ordered KTa0.5Nb0.5O3 (Pm), -3% biaxial strain in the (001) plane | PBE | mh* (harmonic average over directions) 1.443 m_0